Calculated properties

According to DFT-PBE, WRh in No. 123 has a lowest optical-branch frequency at the BZ center (negative for an imaginary mode) of 134.2 cm^-1.